Simulation summary

| compound | symmetry | theory | mean Bader charge (Ca) [e] | mean Bader charge (Ni) [e] | mean Bader charge (Si) [e] |
|---|---|---|---|---|---|
| CaNi2Si | R-3m | r2SCAN | 1.39 | -0.64 | -0.12 |